Calculated properties

scalar-relativistic r²SCAN run on single gas-phase pair of neutral Cd and Sn atoms, stationary Cd atom bombarded by Sn at the stated lab energy, classical treatment, repulsive wall only, lowest state found (remark: not checked against measurements) finished: nuclear stopping cross section (at 206 eV) = 558 eV Å², nuclear stopping cross section (at 617 eV) = 1100 eV Å², nuclear stopping cross section (at 2056 eV) = 2040 eV Å², nuclear stopping cross section (at 6168 eV) = 3350 eV Å²
scalar-relativistic r²SCAN run on single gas-phase pair of neutral Se and In atoms, stationary Se atom bombarded by In at the stated lab energy, classical treatment, repulsive wall only, lowest state found (remark: not checked against measurements) finished: nuclear stopping cross section (at 245 eV) = 552 eV Å², nuclear stopping cross section (at 736 eV) = 1070 eV Å², nuclear stopping cross section (at 2454 eV) = 2000 eV Å², nuclear stopping cross section (at 7362 eV) = 3130 eV Å²